Computed values

G0W0@ωB97X-D3(BJ)//ωB97X-D3(BJ) predicts that gaseous SiEt3Cl (name: chlorotriethylsilane) (remark: not checked against measurements) has an electron binding energy of occupied level 14, numbered downward from the highest with degenerate levels taken together of 20.3 eV, an electron binding energy of occupied level 15, numbered downward from the highest with degenerate levels taken together of 20.9 eV, an electron binding energy of occupied level 16, numbered downward from the highest with degenerate levels taken together of 24.0 eV, an electron binding energy of occupied level 17, numbered downward from the highest with degenerate levels taken together of 24.3 eV and an electron binding energy of occupied level 18, numbered downward from the highest with degenerate levels taken together of 24.9 eV.
G0W0@ωB97X-D3(BJ)//ωB97X-D3(BJ) predicts that gaseous Ga(CH2SiMe3)Cl2 (name: dichloro(trimethylsilylmethyl)gallium) (remark: not checked against measurements) has an electron binding energy of occupied level 14, numbered downward from the highest with degenerate levels taken together of 21.9 eV, an electron binding energy of occupied level 15, numbered downward from the highest with degenerate levels taken together of 22.3 eV, an electron binding energy of occupied level 16, numbered downward from the highest with degenerate levels taken together of 23.4 eV, an electron binding energy of occupied level 17, numbered downward from the highest with degenerate levels taken together of 24.2 eV, an electron binding energy of occupied level 18, numbered downward from the highest with degenerate levels taken together of 24.8 eV and an electron binding energy of occupied level 19, numbered downward from the highest with degenerate levels taken together of 27.2 eV.
G0W0@ωB97X-D3(BJ)//ωB97X-D3(BJ) predicts that gaseous BPhCl2 (name: dichloro(phenyl)borane) (remark: not checked against measurements) has an electron binding energy of occupied level 14, numbered downward from the highest with degenerate levels taken together of 23.8 eV, an electron binding energy of occupied level 15, numbered downward from the highest with degenerate levels taken together of 25.2 eV, an electron binding energy of occupied level 16, numbered downward from the highest with degenerate levels taken together of 26.2 eV and an electron binding energy of occupied level 17, numbered downward from the highest with degenerate levels taken together of 26.7 eV.
G0W0@ωB97X-D3(BJ)//ωB97X-D3(BJ) gives gaseous ZnMe(CH2SiMe3) (name: methyl(trimethylsilylmethyl)zinc) (remark: not checked against measurements) an electron binding energy of occupied level 14, numbered downward from the highest with degenerate levels taken together of 21.9 eV and an electron binding energy of occupied level 15, numbered downward from the highest with degenerate levels taken together of 22.9 eV.
G0W0@ωB97X-D3(BJ)//ωB97X-D3(BJ) predicts that gaseous GaMe3(py) (name: trimethyl(pyridine)gallium) (remark: not checked against measurements) has an electron binding energy of occupied level 14, numbered downward from the highest with degenerate levels taken together of 18.6 eV, an electron binding energy of occupied level 15, numbered downward from the highest with degenerate levels taken together of 20.7 eV, an electron binding energy of occupied level 16, numbered downward from the highest with degenerate levels taken together of 21.2 eV, an electron binding energy of occupied level 17, numbered downward from the highest with degenerate levels taken together of 21.3 eV, an electron binding energy of occupied level 18, numbered downward from the highest with degenerate levels taken together of 21.5 eV and an electron binding energy of occupied level 19, numbered downward from the highest with degenerate levels taken together of 23.9 eV.
G0W0@ωB97X-D3(BJ)//ωB97X-D3(BJ) predicts that gaseous GaMe2(NC4H8) (name: dimethyl(pyrrolidino)gallium) (remark: not checked against measurements) has an electron binding energy of occupied level 14, numbered downward from the highest with degenerate levels taken together of 18.9 eV, an electron binding energy of occupied level 15, numbered downward from the highest with degenerate levels taken together of 21.8 eV, an electron binding energy of occupied level 16, numbered downward from the highest with degenerate levels taken together of 22.9 eV, an electron binding energy of occupied level 17, numbered downward from the highest with degenerate levels taken together of 23.5 eV, an electron binding energy of occupied level 18, numbered downward from the highest with degenerate levels taken together of 25.2 eV and an electron binding energy of occupied level 19, numbered downward from the highest with degenerate levels taken together of 27.6 eV.